Simulation summary

PBEsol+D3(BJ)+SOC gives RbCsMgBrCl₃ [I4mm] (under biaxial strain of +2% in the (001) plane) an E_strained − E_unstrained of 3.694 meV atom⁻¹ and a mean in-plane normal stress in the tension-positive convention of 0.982 GPa.
DFT (PBEsol) predicts that KCdSbCl₆ [P312] (under biaxial strain of -3% in the (0001) plane) has an E_strained − E_unstrained of 5.307 meV atom⁻¹ and a mean in-plane normal stress in the tension-positive convention of -0.904 GPa.
PET-OMAD-S+D3(BJ) (machine-learned potential) predicts that Mg2SSe [I-42d] (-2% biaxial strain in the (001) plane) has an E_strained − E_unstrained of 2.324 meV atom⁻¹ and a mean in-plane normal stress in the tension-positive convention of -0.832 GPa.
rev-vdW-DF2 predicts that antiperovskite Ca₃SnO (under biaxial strain of +0.75% in the (111) plane) has an E_strained − E_unstrained of 1.100 meV atom⁻¹ and a mean in-plane normal stress in the tension-positive convention of 1.030 GPa.
PET-OMat-S (machine-learned potential) gives zinc-blende MgSe [F-43m] (+3% biaxial strain in the (001) plane, other dimensions held) an E_strained − E_unstrained of 13.62 meV atom⁻¹ and a mean in-plane normal stress in the tension-positive convention of 2.540 GPa.
DFT (PBEsol) predicts that Sr₂PtAl [R3m] (uniaxial [112̄0] strain of +2%) (remark: doubtful) has an E_strained − E_unstrained of 0.818 meV atom⁻¹.
r2SCAN+rVV10 predicts that RbAg2AuS2 [C2/m] (+1.6% biaxial strain in the (010) plane) has an E_strained − E_unstrained of 1.147 meV atom⁻¹ and a mean in-plane normal stress in the tension-positive convention of 0.426 GPa.
DFT (r2SCAN) gives ordered Mg₀.₄Zn₀.₆O [I4̄m2] (-3% equibiaxial strain in (001), other strain components zero) an E_strained − E_unstrained of 21.97 meV atom⁻¹ and a mean in-plane normal stress in the tension-positive convention of -10.29 GPa.
PET-OMAD-S (machine-learned potential) predicts that TiGeO₄ [I4̄m2] (+2% equibiaxial strain in (001), other strain components zero) has an E_strained − E_unstrained of 11.62 meV atom⁻¹ and a mean in-plane normal stress in the tension-positive convention of 7.952 GPa.
DFT (PBEsol) predicts that In₃GaN₂As₂ [Cm] (under biaxial strain of -1% in the (010) plane) has an E_strained − E_unstrained of 2.122 meV atom⁻¹ and a mean in-plane normal stress in the tension-positive convention of -1.685 GPa.
DFT (LDA) gives Rb₂MgGeTe₄ [I4̄2m] (+1.6% equibiaxial strain in (100), other strain components zero) an E_strained − E_unstrained of 2.856 meV atom⁻¹ and a mean in-plane normal stress in the tension-positive convention of 0.840 GPa.
MACE-MPA-0 (machine-learned potential) predicts that SrCaYAgSe₄ [P2/m] (+1.6% equibiaxial strain in (001), other strain components zero) has an E_strained − E_unstrained of 4.764 meV atom⁻¹ and a mean in-plane normal stress in the tension-positive convention of 1.728 GPa.
DFT (PBEsol) gives LaNbO₄ [I4₁/a] (uniaxial [001] strain of +1.5%) an E_strained − E_unstrained of 1.218 meV atom⁻¹ and a uniaxial stress (tension positive) of 1.873 GPa.
DFT (PBEsol) gives Cs2SeI4 [I4/mmm] (+2.4% biaxial strain in the (001) plane, other dimensions held) an E_strained − E_unstrained of 2.700 meV atom⁻¹ and a mean in-plane normal stress in the tension-positive convention of 0.348 GPa.
DFT (PBEsol) gives Cu2AlBS4 [I-4] (+1.6% biaxial strain in the (001) plane) an E_strained − E_unstrained of 3.207 meV atom⁻¹ and a mean in-plane normal stress in the tension-positive convention of 1.992 GPa.
DFT (LDA) gives Si4C3Ge [P-43m] (+3% biaxial strain in the (001) plane, other dimensions held) an E_strained − E_unstrained of 25.94 meV atom⁻¹ and a mean in-plane normal stress in the tension-positive convention of 10.68 GPa.
DFT (r2SCAN) predicts that Sr2ZnO2Br2 [C2/m] (+1% biaxial strain in the (100) plane, other dimensions held) has an E_strained − E_unstrained of 1.248 meV atom⁻¹ and a mean in-plane normal stress in the tension-positive convention of 0.891 GPa.
GFN1-xTB (tight binding) gives wurtzite GaN [P6₃mc] (strained +2.25% in shear between [112̄0] and [11̄00]) an E_strained − E_unstrained of 1.135 meV atom⁻¹ and a shearing stress of 1.247 GPa.
PET-OMAD-S (machine-learned potential) gives AlB2-type MgB₂ [P6/mmm] (uniaxial strain ∥ [112̄0]: +3%, transverse dimensions constant) an E_strained − E_unstrained of 11.55 meV atom⁻¹ and a uniaxial stress (tension positive) of 12.46 GPa.
SevenNet-l3i5 (machine-learned potential) gives B₄N₂PAs [R3m] (uniaxial strain ∥ [112̄0]: +2.4%, transverse dimensions constant) an E_strained − E_unstrained of 3.222 meV atom⁻¹ and a uniaxial stress (tension positive) of 4.379 GPa.
DFT (PBEsol) predicts that BiNbO₄ [Cmc2₁] (under biaxial strain of -1% in the (001) plane) has an E_strained − E_unstrained of 2.021 meV atom⁻¹ and a mean in-plane normal stress in the tension-positive convention of -2.364 GPa.
DFT (r2SCAN) gives CsNaSeF₆ [P312] (under biaxial strain of -1% in the (0001) plane) an E_strained − E_unstrained of 0.485 meV atom⁻¹ and a mean in-plane normal stress in the tension-positive convention of -0.389 GPa.
DFT (PBEsol) predicts that B₃As₂Sb [Imm2] (uniaxial [010] strain of +3%) has an E_strained − E_unstrained of 10.56 meV atom⁻¹ and a uniaxial stress (tension positive) of 7.406 GPa.
PET-OMAD-S (machine-learned potential) predicts that Cs2RbTlCl4 [I4/mmm] (+2% uniaxial strain along [001]) has an E_strained − E_unstrained of 1.505 meV atom⁻¹ and a uniaxial stress (tension positive) of 0.615 GPa.